Calculated properties

At the LDA level, tetragonal NbO6Pb2Ti (space group P4/mmm) shows an electronic DOS in a window of about ±0.4 eV centered on the Fermi energy of 0.264 states/eV per atom.
According to PBEsol, monoclinic AgBaBiSe3 (010) (space group P21/m) (8.5 Å film) has a surface energy γ of 0.49 J m⁻².
At the vdW-DF2 level, monoclinic BeMgTe4Zn2 (space group Pm) shows a G_VRH of 19.67 GPa, a modulus of elasticity (Hill average) of 50.13 GPa, a largest normal-mode wavenumber at the simulation cell's Brillouin-zone center of 384.8 cm-1, a polycrystalline Poisson's ratio ν (Hill average) of 0.274, a polycrystalline longitudinal sound velocity of 3.738 km/s and a polycrystalline shear wave velocity of 2.085 km/s.
At the r2SCAN+D3(BJ) level, a neutral Zr vacancy (V_Zr) (13-fold site) in tetragonal Te2Zr3 (space group I4/mmm) (25-atom cell) shows a mean outward NN displacement Δr around the defect of -0.042 Å and a displacement d_max of the most displaced host atom of 0.248 Å.